Computed values

A missing Si atom (V_Si) in ZrSiO4 (space group I4_1/amd) (net magnetization 2 μB (q = 0), 1 μB (q = -1)) was studied in HSE06 + one-dimensional multiphonon theory (remark: the same atoms are lower as another defect; other routes probably dominate; such values missed their lab check badly, and real capture can be far faster), where its direct non-radiative multiphonon capture cross-section for holes at 300 K, defect initially in charge state -1 equals 4.7e-16 cm², its direct non-radiative multiphonon capture cross-section for holes at 150 K, defect initially in charge state -1 equals 5.1e-16 cm², its direct non-radiative multiphonon capture cross-section for holes at 450 K, defect initially in charge state -1 equals 6.5e-16 cm², its hole capture coefficient C_p at 300 K by direct multiphonon capture, initial charge state -1 equals 2.8e-09 cm³/s and its thermal activation energy of σ_p near 300 K, hole capture by the defect in charge state -1 equals 0.01 eV.
Within DD-r²SCAN + one-dimensional multiphonon theory with HSE06 coupling, the H-C pair (H_i–C_O) in bixbyite In2O3 (space group Ia-3) (net magnetization 1 μB (q = 0), 0 μB (q = -1)) (remark: one charge is never the lowest (negative U); the carrier changes its orbital on the way; the host also self-traps holes; from an extrapolated curve; other routes probably dominate; such values missed their lab check badly, and real capture can be far faster) is found to have a direct non-radiative multiphonon capture cross-section for holes at 300 K, defect initially in charge state -1 of 5.6e-24 cm².
Within DD-r²SCAN + one-dimensional multiphonon theory with HSE06 coupling, the Te-Bi pair (Te_Si–Bi_Si) in Si (net magnetization 1 μB (q = +2), 0 μB (q = +1)) (remark: one charge is never the lowest (negative U); it has rearranged away from the named sites; the pair isn't bound at some charges; such values missed their lab check badly, and real capture can be far faster) is found to have a direct non-radiative multiphonon capture cross-section for holes at 300 K, defect initially in charge state +1 of 2.3e-17 cm².
Within HSE06 + one-dimensional multiphonon theory, Ag substituting for Zr (Ag_Zr) in monoclinic ZrO2 (net magnetization 1 μB (q = -2), 0 μB (q = -3)) (remark: such values missed their lab check badly, and real capture can be far faster) is found to have a σ_n (direct multiphonon, 300 K, q = -2) of 2.2e-23 cm², a σ_n (direct multiphonon, 450 K, q = -2) of 4.1e-22 cm², a C_n (300 K, direct multiphonon capture, defect charge q = -2 before capture) of 1.5e-16 cm³/s and a local Arrhenius activation energy of the electron-capture cross-section σ_n at about 300 K, trap charge -2 before capture of 0.18 eV.
The Mg-Mg pair (Mg_Si–Mg_Si) in 4H-SiC (space group P6_3mc) (hexagonal and quasi-cubic Si sites, net spin 2 μB at charge 0 and 3 μB at charge -1, metastable configuration at charge 0) was studied in DD-r²SCAN + one-dimensional multiphonon theory with HSE06 coupling (remark: may be a broken-symmetry spin state; the spin is unsure; from an extrapolated curve; near or past the s-wave limit, so it only shows fast capture; such values missed their lab check badly, and real capture can be far faster), where its direct non-radiative multiphonon capture cross-section for holes at 300 K, defect initially in charge state -1 equals 3.6e-14 cm².
F on O's site next to interstitial H in HfZrO4 (space group Pc) (on the O site with 1 Hf + 2 Zr neighbours at a mean 2.11 Å, net spin 1 μB at charge +1 and 0 μB at charge 0, in a metastable form at charge +1) was studied in HISS + one-dimensional multiphonon theory with HSE06 coupling (remark: one charge is never the lowest (negative U); other routes probably dominate; depends on where the coupling is taken; such values missed their lab check badly, and real capture can be far faster), where its σ_n (direct multiphonon, 300 K, q = +1) equals 1.8e-19 cm².
Au substituting for Zn (Au_Zn) in ZnO (net magnetization 1 μB (q = 0), 0 μB (q = -1)) was studied in HSE06 + one-dimensional multiphonon theory (remark: from an extrapolated curve; other routes probably dominate; depends on where the coupling is taken; such values missed their lab check badly, and real capture can be far faster), where its direct non-radiative multiphonon capture cross-section for holes at 300 K, defect initially in charge state -1 equals 2.9e-16 cm², its direct non-radiative multiphonon capture cross-section for holes at 150 K, defect initially in charge state -1 equals 1.2e-16 cm², its direct non-radiative multiphonon capture cross-section for holes at 450 K, defect initially in charge state -1 equals 7.6e-16 cm², its hole capture coefficient C_p at 300 K by direct multiphonon capture, initial charge state -1 equals 2.6e-09 cm³/s and its thermal activation energy of σ_p near 300 K, hole capture by the defect in charge state -1 equals 0.05 eV.
Within HSE06 + one-dimensional multiphonon theory, Mn on Hf's site in HfSiO4 (space group I41/amd) (net spin 3 μB at charge 0 and 4 μB at charge -1) (remark: from an extrapolated curve; other routes probably dominate; such values missed their lab check badly, and real capture can be far faster) is found to have a direct non-radiative multiphonon capture cross-section for holes at 300 K, defect initially in charge state -1 of 5.9e-19 cm², a direct non-radiative multiphonon capture cross-section for holes at 150 K, defect initially in charge state -1 of 1.2e-18 cm², a direct non-radiative multiphonon capture cross-section for holes at 450 K, defect initially in charge state -1 of 3.6e-19 cm², a hole capture coefficient C_p at 300 K by direct multiphonon capture, initial charge state -1 of 3.6e-12 cm³/s and a thermal activation energy of σ_p near 300 K, hole capture by the defect in charge state -1 of -0.03 eV.
Within HSE06 + one-dimensional multiphonon theory, a W interstitial defect (W_i) in GaAs (net magnetization 1 μB (q = +1), 0 μB (q = 0)) (remark: other routes probably dominate; such values missed their lab check badly, and real capture can be far faster) is found to have a σ_n (direct multiphonon, 300 K, q = +1) of 2e-16 cm², a σ_n (direct multiphonon, 150 K, q = +1) of 3e-17 cm², a σ_n (direct multiphonon, 450 K, q = +1) of 5.5e-16 cm², a C_n (300 K, direct multiphonon capture, defect charge q = +1 before capture) of 9.5e-09 cm³/s and a local Arrhenius activation energy of the electron-capture cross-section σ_n at about 300 K, trap charge +1 before capture of 0.07 eV.
Within r²SCAN + one-dimensional multiphonon theory with HSE06 coupling, the vacancy-B pair (V_N–B_Si) in beta-Si3N4 (space group P6_3/m) (3-fold Si-coordinated N site, mean distance 1.73 Å, total magnetic moment 0 μB for q = 0 and 1 μB for q = -1) (remark: one charge is never the lowest (negative U); from an extrapolated curve; such values missed their lab check badly, and real capture can be far faster) is found to have a σ_n (direct multiphonon, 300 K, q = 0) of 9.8e-16 cm².
Within DD-r²SCAN + one-dimensional multiphonon theory with HSE06 coupling, Re substituting for Al (Re_Al) in α-Al2O3 (net magnetization 1 μB (q = -1), 0 μB (q = -2)) (remark: such values missed their lab check badly, and real capture can be far faster) is found to have a σ_n (direct multiphonon, 300 K, q = -1) of 2.6e-19 cm².
Fe substituting for Zn (Fe_Zn) in ZnSe (net magnetization 5 μB (q = +1), 4 μB (q = 0)) was studied in DD-r²SCAN + one-dimensional multiphonon theory with HSE06 coupling (remark: such values missed their lab check badly, and real capture can be far faster), where its direct non-radiative multiphonon capture cross-section for holes at 300 K, defect initially in charge state 0 equals 6.4e-17 cm².
The S-Ca pair (S_N–Ca_Ga) in GaN (net magnetization 1 μB (q = +1), 0 μB (q = 0)) was studied in HSE06 + one-dimensional multiphonon theory (remark: the carrier changes its orbital on the way; from an extrapolated curve; such values missed their lab check badly, and real capture can be far faster), where its direct non-radiative multiphonon capture cross-section for holes at 300 K, defect initially in charge state 0 equals 1.2e-14 cm², its direct non-radiative multiphonon capture cross-section for holes at 150 K, defect initially in charge state 0 equals 1.7e-14 cm², its direct non-radiative multiphonon capture cross-section for holes at 450 K, defect initially in charge state 0 equals 9.5e-15 cm², its hole capture coefficient C_p at 300 K by direct multiphonon capture, initial charge state 0 equals 1.2e-07 cm³/s and its thermal activation energy of σ_p near 300 K, hole capture by the defect in charge state 0 equals -0.01 eV.
Within HSE06 + one-dimensional multiphonon theory, the N-Al pair (N_Ge–Al_Ge) in Ge (net magnetization 1 μB (q = -1), 0 μB (q = -2)) (remark: one charge is never the lowest (negative U); the carrier changes its orbital on the way; such values missed their lab check badly, and real capture can be far faster) is found to have a σ_n (direct multiphonon, 300 K, q = -1) of 7.6e-15 cm², a σ_n (direct multiphonon, 150 K, q = -1) of 7.2e-15 cm², a σ_n (direct multiphonon, 450 K, q = -1) of 7e-15 cm², a C_n (300 K, direct multiphonon capture, defect charge q = -1 before capture) of 1.9e-07 cm³/s and a local Arrhenius activation energy of the electron-capture cross-section σ_n at about 300 K, trap charge -1 before capture of 0.00 eV.
Co substituting for La (Co_La) in hexagonal La2O3 (space group P-3m1) (net magnetization 6 μB (q = +2), 5 μB (q = +1)) was studied in DD-r²SCAN + one-dimensional multiphonon theory with HSE06 coupling (remark: the same atoms are lower as another defect; the spin is unsure; the host also self-traps holes; from an extrapolated curve; such values missed their lab check badly, and real capture can be far faster), where its direct non-radiative multiphonon capture cross-section for holes at 300 K, defect initially in charge state +1 equals 1.1e-16 cm².
Pd on In's site in zinc-blende InP (space group F-43m) (net spin 3 μB at charge 0 and 2 μB at charge -1) was studied in DD-r²SCAN + one-dimensional multiphonon theory with HSE06 coupling (remark: the spin is unsure; from an extrapolated curve; other routes probably dominate; such values missed their lab check badly, and real capture can be far faster), where its σ_n (direct multiphonon, 300 K, q = 0) equals 4e-23 cm².
A substitutional W impurity (W_C) in cubic diamond (C) (net magnetization 0 μB (q = -2), 1 μB (q = -3)) was studied in HISS + one-dimensional multiphonon theory with HSE06 coupling (remark: an unsure charge correction; the repulsion is overstated; depends on where the coupling is taken; such values missed their lab check badly, and real capture can be far faster), where its σ_n (direct multiphonon, 300 K, q = -2) equals 6.1e-22 cm².
Within HSE06 + one-dimensional multiphonon theory, the vacancy-Hf pair (V_O–Hf_Ga) in monoclinic Ga2O3 (Ga site with 6 O neighbours at a mean 2.00 Å and O site with 3 Ga neighbours at a mean 1.87 Å, magnetic moment 1 μ_B at q = +2 and 0 μ_B at q = +1, metastable configuration at q = +2) (remark: one charge is never the lowest (negative U); the pair isn't bound at some charges; from an extrapolated curve; other routes probably dominate; such values missed their lab check badly, and real capture can be far faster) is found to have a σ_n (direct multiphonon, 300 K, q = +2) of 1.3e-15 cm², a σ_n (direct multiphonon, 150 K, q = +2) of 2.4e-16 cm², a σ_n (direct multiphonon, 450 K, q = +2) of 4.7e-15 cm², a C_n (300 K, direct multiphonon capture, defect charge q = +2 before capture) of 2.8e-08 cm³/s and a local Arrhenius activation energy of the electron-capture cross-section σ_n at about 300 K, trap charge +2 before capture of 0.08 eV.
Within DD-r²SCAN + one-dimensional multiphonon theory with HSE06 coupling, P substituting for S (P_S) in zinc-blende ZnS (net magnetization 0 μB (q = +3), 1 μB (q = +2)) (remark: it has rearranged away from the named sites; one charge is never the lowest (negative U); one vibration describes it poorly; from an extrapolated curve; other routes probably dominate; such values missed their lab check badly, and real capture can be far faster) is found to have a σ_n (direct multiphonon, 300 K, q = +3) of 4.5e-22 cm².
Si substituting for Y (Si_Y) in cubic Y2O3 (Y site surrounded by 6 O atoms averaging 2.28 Å away, m_tot(q = 0) = 1 μB, m_tot(q = -1) = 0 μB, q = -1 not in its ground-state configuration) was studied in HSE06 + one-dimensional multiphonon theory (remark: one charge is never the lowest (negative U); a lower electronic state was found; such values missed their lab check badly, and real capture can be far faster), where its σ_n (direct multiphonon, 300 K, q = 0) equals 1.8e-16 cm², its σ_n (direct multiphonon, 150 K, q = 0) equals 6.6e-18 cm², its σ_n (direct multiphonon, 450 K, q = 0) equals 7.5e-16 cm², its C_n (300 K, direct multiphonon capture, defect charge q = 0 before capture) equals 2.9e-09 cm³/s and its local Arrhenius activation energy of the electron-capture cross-section σ_n at about 300 K, trap charge 0 before capture equals 0.11 eV.
The vacancy-Mg pair (V_O–Mg_Hf) in monoclinic HfO2 (O site surrounded by 3 Hf atoms averaging 2.08 Å away, m_tot(q = 0) = 0 μB, m_tot(q = -1) = 1 μB, q = 0 not in its ground-state configuration) was studied in DD-r²SCAN + one-dimensional multiphonon theory with HSE06 coupling (remark: such values missed their lab check badly, and real capture can be far faster), where its σ_n (direct multiphonon, 300 K, q = 0) equals 3.9e-16 cm².
Within r²SCAN + one-dimensional multiphonon theory with HSE06 coupling, Os on Ti's site in tetragonal SrTiO3 (space group I4/mcm) (net spin 2 μB at charge 0 and 1 μB at charge -1) (remark: the carrier changes its orbital on the way; depends on the cell's size; may include a distortion of the host itself; such values missed their lab check badly, and real capture can be far faster) is found to have a σ_n (direct multiphonon, 300 K, q = 0) of 2.1e-15 cm².
Co substituting for Sn (Co_Sn) in rutile SnO2 (total magnetic moment 3 μB for q = 0 and 4 μB for q = -1, metastable configuration at q = 0) was studied in HSE06 + one-dimensional multiphonon theory (remark: a lower electronic state was found; other routes probably dominate; such values missed their lab check badly, and real capture can be far faster), where its σ_n (direct multiphonon, 300 K, q = 0) equals 1.3e-22 cm², its σ_n (direct multiphonon, 150 K, q = 0) equals 6.1e-23 cm², its σ_n (direct multiphonon, 450 K, q = 0) equals 2.9e-22 cm², its C_n (300 K, direct multiphonon capture, defect charge q = 0 before capture) equals 3.2e-15 cm³/s and its local Arrhenius activation energy of the electron-capture cross-section σ_n at about 300 K, trap charge 0 before capture equals 0.05 eV.
Within DD-r²SCAN + one-dimensional multiphonon theory with HSE06 coupling, Ni substituting for Si (Ni_Si) in sinoite (Si2N2O) (net magnetization 4 μB (q = 0), 3 μB (q = -1)) (remark: the spin is unsure; from an extrapolated curve; such values missed their lab check badly, and real capture can be far faster) is found to have a direct non-radiative multiphonon capture cross-section for holes at 300 K, defect initially in charge state -1 of 9.8e-16 cm².